Computed values

C₁₄H₁₈N₄Se₂ [P1̄, #2]; r²SCAN+rVV10; average Bader charge of C: 0.29 e; average Bader charge of H: 0.05 e; average Bader charge of N: -1.29 e; average Bader charge of Se: 0.11 e
BaCaCoO₄ [P2₁/m, #11]; r²SCAN+U; atomic volume: 15.9 Å³/atom
SnSb2Te4 [R-3m]; r²SCAN+rVV10 shifted to the HSE06 gap; long-wavelength index of refraction: 6.46; ε_inf: 41.8; real part of the complex refractive index at 589 nm: 4.32; Δn (long-wavelength limit): 0.466; double refraction for 589 nm light: 0.275; direct absorption edge (α = 1 μm⁻¹): 0.62 eV
ZrNi₅P₂ [Immm, #71]; DFT-r2SCAN; optical absorption per unit volume of a small spherical particle in water between 400 and 700 nm: 17 μm²/μm³; optical absorption per unit volume of a small spherical particle in water between 700 and 1350 nm: 5.9 μm²/μm³
C16H18Cu3N2O18P4 [P-1]; r²SCAN+rVV10; Cu–O nearest-neighbor distance: 1.90 Å
TbRu₂CP [Cmcm, #63]; DFT-r2SCAN; Ru–C nearest-neighbor distance: 1.85 Å; Ru–P nearest-neighbor distance: 2.42 Å; Tb–C nearest-neighbor distance: 2.63 Å
Ho₂Ru₃Ge₅ [Ibam, #72]; DFT-r2SCAN; unscreened free-electron (Drude) plasma energy: 1.57 eV; lowest bare plasma energy over all polarisations: 0.85 eV; position of the lowest plasmon resonance: 18.59 eV; total solar absorptance of an opaque surface: 52 %; luminous transmittance T_lum for a 10 nm thin film: 26 %; spectral width of the hyperbolic regime: 0.00 eV
C₂₀H₁₀O₄ [P1̄, #2]; r²SCAN+rVV10; E_above_hull: 311 meV per atom; E_coh per atom: 5.64 eV atom⁻¹; mass density: 1.54 g/cm³
Mg(VO)₂(PO₄)₂ [C2/m, #12]; r²SCAN+U; TN: 1.8 K; mean-field ordering temperature: 4.0 K; Curie-Weiss temperature θCW: -0.058 K
Y4Pd3Zn [Pmm2]; DFT-r2SCAN; main component Vzz of the EFG tensor at Zn: 4.46 ×10²¹ V/m²; η of the EFG at Zn: 0.35; Zn quadrupolar coupling magnitude: 13.2 MHz; highest zero-field quadrupole resonance frequency of the Zn nuclei: 3.86 MHz
Cr3Si-type V₃Ni; DFT-r2SCAN; partial DOS of V 3d states at EF per eV and V atom: 1.01; partial DOS of Ni 3d states at EF per eV and Ni atom: 0.54
Sr2TmTaO6 [P21/c]; DFT-r2SCAN; K/μ: 1.82; speed of sound (longitudinal): 6.02 km/s; S-wave velocity VS: 3.39 km/s; average sound speed v_avg: 3.77 km/s; Debye temperature θD: 468 K; theoretical minimum κL: 1.2 W m⁻¹ K⁻¹
Mg₅ZnSn [P4/mmm, #123]; DFT-r2SCAN; spectral width of the hyperbolic regime: 0.00 eV; mean ε2 over 800–2500 nm (interband only, no Drude term): 33
YPu5P6 [C2/m]; DFT-r2SCAN; abs(m_spin) on Pu (SOC): 4.43 Bohr magnetons; net spin moment μS from a spin-orbit calculation: 23.89 μB per formula unit
Ba2SrAg3Bi4 [P-4m2]; r²SCAN+rVV10; D(EF) with spin-orbit interaction: 0.17 per eV per atom
double perovskite Sr₂EuSbO₆; r²SCAN shifted to the HSE06 gap; direct absorption edge (α = 1 μm⁻¹): 3.73 eV; theoretical offset of the absorption onset above the band gap: 0.09 eV; direct absorption edge (α = 10 μm⁻¹): 3.80 eV; α_dir(589 nm): 0.00 per μm; theoretical maximum power conversion efficiency of a 0.5 μm thick solar cell from direct absorption: 0.5 %